r2SCAN with HSE06 band edges gives the Pd_Al defect in rhombohedral lanthanum aluminium oxide (remark: less sure for a partly filled d or f shell; r2SCAN misplaces the host's 4f levels; the host's gap may be too narrow) a transition level above valence band (+1/0) of 2.86 eV, a transition level below conduction band (+1/0) of 2.46 eV, a transition level above valence band (0/-1) of 3.16 eV, a transition level below conduction band (0/-1) of 2.16 eV, a transition level above valence band (-1/-3) of 4.23 eV and a transition level below conduction band (-1/-3) of 1.09 eV.

G0W0 from r2SCAN + r2SCAN relaxation energies predicts that Si on Se's site in MgZn3Se4 (P-43m) (an ordered alloy) (remark: an unsure finite-size correction; the host's gap may be too narrow; not converged with the cell's size; not checked against measurements) has a transition level above valence band (+4/+2) of 0.68 eV.